Computed values

Au3Ge5P6 in I-43m, temperature: 900, bands: hse06, carriers: electrons, doping: 19 by phonons at Γ and the response to a field (r2SCAN+rVV10) -> static permittivity entered in the AMSET transport calculation 23.3, effective polar optical phonon energy 11 meV
delafossite copper(I) aluminate in R-3m by r2SCAN+U with the gap of HSE06, with independent particles -> 193 nm k value of the film 1.40, optical constant n of the film at a wavelength of 193 nm 1.39
DyNbO4 in I41/a by DFT (r2SCAN) -> V/N 12.3 Å^3/atom
TeSeO4 in Pmc21 by r2SCAN+rVV10 -> density 5.25 g/cm^3, cohesion energy 3.69 eV per atom [expt.: TeSeO4 (Cc): density = 4.927 g/cm³ (X-ray diffraction)]